Calculated properties

formula & symmetry & method & result \\
\hline
YMnB & P4/nmm & r²SCAN+rVV10 & 4d orbital population per Y atom (occupied states) 1.9; normalized first moment of the occupied Y 4d projected density of states about E_F -1.87 eV; 3d orbital population per Mn atom (occupied states) 5.8; normalized first moment of the occupied Mn 3d projected density of states about E_F -2.21 eV; 2p orbital population per B atom (occupied states) 2.7; normalized first moment of the occupied B 2p projected density of states about E_F -2.69 eV \\
Ni5Ga3 & Pbam & r²SCAN & distance between the nearest nickel and gallium atoms 2.39 Å \\
Ta6AlSb & Pm-3 & r²SCAN & bulk modulus 193 GPa \\
Sc2NiIr5B2 & P4/mbm & r²SCAN & theoretical E_g^SOC 0.00 eV \\
Cu2MgMn4(PO4)6 & P1 & HSE & largest sphere-integrated Mn moment magnitude 3.29 μ_B; largest sphere-integrated Cu moment magnitude 0.79 μ_B \\
MgHfIrGa & F-43m & r²SCAN & unscreened Drude plasma frequency ħω_p 3.70 eV; lowest bulk plasmon energy 13.70 eV; α_s (opaque sample) 47 %; light transmittance τ_v of a 10 nm layer 30 %; mean ε2 over 800–2500 nm (interband only, no Drude term) 36 \\
Pt6In2B & Fm-3m & r²SCAN & ε″ (interband, 0.5 eV) 13; ε″ (interband, 0.75 eV) 6.1; ε″ (interband, 1 eV) 17; ε″ (interband, 1.25 eV) 44; ε″ (interband, 1.5 eV) 43; ε″ (interband, 2 eV) 27 \\
KCeSiS4 & P21/m & r²SCAN+rVV10 & μ_0M_s 0.067 T \\